First-principles data

AlZr4N3 in P6_3/mmc, spin-orbit: if heavy by phonons alone in r2SCAN, at 300 K => phonon-limited resistivity at 300 K in r2SCAN, with any correction for spin-orbit coupling 63.54 μΩ cm, mean free path of electrons at 300 K in r2SCAN, with any correction for spin-orbit coupling 5.1 nm
HfZrSi in Fmmm, spin-orbit: if heavy by the Boltzmann equation for a metal (on r2SCAN's electron-phonon coupling, with PBEsol's spin-orbit correction) => phonon-limited resistivity at 300 K in r2SCAN, with any correction for spin-orbit coupling 23.28 μΩ cm, phonon-limited resistivity at 300 K along the best direction 14.18 μΩ cm, ratio of the highest to the lowest resistivity by direction 2.46, mean free path of electrons at 300 K in r2SCAN, with any correction for spin-orbit coupling 9.7 nm, Drude lifetime of the electrons at 300 K in r2SCAN, with any correction for spin-orbit coupling 17.9 fs, resistivity at 300 K of a square wire 8 nm wide in r2SCAN, with any correction for spin-orbit coupling 22.8 μΩ cm
TaVC in P3m1, spin-orbit: if heavy by the Boltzmann equation for a metal (on r2SCAN's electron-phonon coupling, with PBEsol's spin-orbit correction) => phonon-limited resistivity at 300 K in r2SCAN, with any correction for spin-orbit coupling 27.98 μΩ cm, phonon-limited resistivity at 300 K along the best direction in r2SCAN, with any correction for spin-orbit coupling 24.26 μΩ cm, ratio of the highest to the lowest resistivity by direction in r2SCAN, with any correction for spin-orbit coupling 1.25, mean free path of electrons at 300 K in r2SCAN, with any correction for spin-orbit coupling 11.1 nm, Drude lifetime of the electrons at 300 K 25.4 fs, resistivity at 300 K of a square wire 8 nm wide in r2SCAN, with any correction for spin-orbit coupling 52.8 μΩ cm
Y4As3Se in Pm-3m, spin-orbit: if heavy by phonons alone in r2SCAN, at 300 K => phonon-limited resistivity at 300 K in r2SCAN, with any correction for spin-orbit coupling 19.09 μΩ cm, mean free path of electrons at 300 K in r2SCAN, with any correction for spin-orbit coupling 15.0 nm
Ti4BCS2 in P-3m1, spin-orbit: if heavy by phonons alone in r2SCAN, at 300 K => phonon-limited resistivity at 300 K in r2SCAN, with any correction for spin-orbit coupling 29.02 μΩ cm, mean free path of electrons at 300 K in r2SCAN, with any correction for spin-orbit coupling 6.4 nm
Sc3B3N in P-3m1, spin-orbit: if heavy by phonons alone in r2SCAN, at 300 K => phonon-limited resistivity at 300 K in r2SCAN, with any correction for spin-orbit coupling 18.24 μΩ cm, mean free path of electrons at 300 K in r2SCAN, with any correction for spin-orbit coupling 11.4 nm
NaSr2C6S2 in R3m, spin-orbit: if heavy by phonons alone in r2SCAN, at 300 K => phonon-limited resistivity at 300 K in r2SCAN, with any correction for spin-orbit coupling 11.75 μΩ cm, mean free path of electrons at 300 K in r2SCAN, with any correction for spin-orbit coupling 27.9 nm
Ti4Ag9C3 in R-3m, spin-orbit: if heavy by phonons alone in r2SCAN, at 300 K => phonon-limited resistivity at 300 K in r2SCAN, with any correction for spin-orbit coupling 9.21 μΩ cm, mean free path of electrons at 300 K in r2SCAN, with any correction for spin-orbit coupling 19.0 nm
ScCoAl2 in Cmcm, spin-orbit: if heavy by phonons alone in r2SCAN, at 300 K => phonon-limited resistivity at 300 K in r2SCAN, with any correction for spin-orbit coupling 26.83 μΩ cm, mean free path of electrons at 300 K in r2SCAN, with any correction for spin-orbit coupling 4.8 nm
Cu6BeSe2 in P-4m2, spin-orbit: if heavy by phonons alone in r2SCAN, at 300 K => phonon-limited resistivity at 300 K in r2SCAN, with any correction for spin-orbit coupling 26.71 μΩ cm, mean free path of electrons at 300 K in r2SCAN, with any correction for spin-orbit coupling 16.7 nm
CuAl3Se in P-3m1, spin-orbit: if heavy by phonons alone in r2SCAN, at 300 K => phonon-limited resistivity at 300 K in r2SCAN, with any correction for spin-orbit coupling 28.00 μΩ cm, mean free path of electrons at 300 K in r2SCAN, with any correction for spin-orbit coupling 8.9 nm
ordered Hf0.5Zr0.5Al3 in I4mm, spin-orbit: if heavy by the Boltzmann equation for a metal (on r2SCAN's electron-phonon coupling, with PBEsol's spin-orbit correction) => phonon-limited resistivity at 300 K in r2SCAN, with any correction for spin-orbit coupling 11.09 μΩ cm, phonon-limited resistivity at 300 K along the best direction in r2SCAN, with any correction for spin-orbit coupling 9.23 μΩ cm, ratio of the highest to the lowest resistivity by direction in r2SCAN, with any correction for spin-orbit coupling 2.01, mean free path of electrons at 300 K in r2SCAN, with any correction for spin-orbit coupling 17.7 nm, Drude lifetime of the electrons at 300 K in r2SCAN, with any correction for spin-orbit coupling 21.5 fs, resistivity at 300 K of a square wire 8 nm wide in r2SCAN, with any correction for spin-orbit coupling 28.2 μΩ cm
Sc3ZrN4 in Pm-3m, spin-orbit: if heavy by phonons alone in r2SCAN, at 300 K => phonon-limited resistivity at 300 K in r2SCAN, with any correction for spin-orbit coupling 11.78 μΩ cm, mean free path of electrons at 300 K in r2SCAN, with any correction for spin-orbit coupling 16.2 nm
ordered Ta2.5Nb0.5Re2 in P4/mmm, spin-orbit: if heavy by the Boltzmann equation for a metal (on r2SCAN's electron-phonon coupling, with PBEsol's spin-orbit correction) => phonon-limited resistivity at 300 K in r2SCAN, with any correction for spin-orbit coupling 4.62 μΩ cm, phonon-limited resistivity at 300 K along the best direction 3.92 μΩ cm, ratio of the highest to the lowest resistivity by direction 1.83, mean free path of electrons at 300 K in r2SCAN, with any correction for spin-orbit coupling 38.6 nm, Drude lifetime of the electrons at 300 K in r2SCAN, with any correction for spin-orbit coupling 45.2 fs, resistivity at 300 K of a square wire 8 nm wide in r2SCAN, with any correction for spin-orbit coupling 23.8 μΩ cm
KBeZn12 in Fm-3c, spin-orbit: if heavy by phonons alone in r2SCAN, at 300 K => phonon-limited resistivity at 300 K in r2SCAN, with any correction for spin-orbit coupling 14.67 μΩ cm, mean free path of electrons at 300 K in r2SCAN, with any correction for spin-orbit coupling 21.8 nm
Ti2SnC MAX phase in P6_3/mmc, spin-orbit: if heavy by the Boltzmann equation for a metal (on r2SCAN's electron-phonon coupling, with PBEsol's spin-orbit correction) => phonon-limited resistivity at 300 K in r2SCAN, with any correction for spin-orbit coupling 14.31 μΩ cm, phonon-limited resistivity at 300 K along the best direction in r2SCAN, with any correction for spin-orbit coupling 11.33 μΩ cm, ratio of the highest to the lowest resistivity by direction in r2SCAN, with any correction for spin-orbit coupling 2.66, mean free path of electrons at 300 K in r2SCAN, with any correction for spin-orbit coupling 9.8 nm, Drude lifetime of the electrons at 300 K in r2SCAN, with any correction for spin-orbit coupling 16.3 fs, resistivity at 300 K of a square wire 8 nm wide in r2SCAN, with any correction for spin-orbit coupling 20.7 μΩ cm